At the RPBE level, silver at the symmetric [001] tilt boundary Σ13 (510) of bcc molybdenum (1.32 solute atoms/nm²) (remark: the same calculation in r2SCAN missed its lab check) shows a segregation energy from its most stable site in bulk Mo (negative if bound) (most stable site) of -1.18 eV.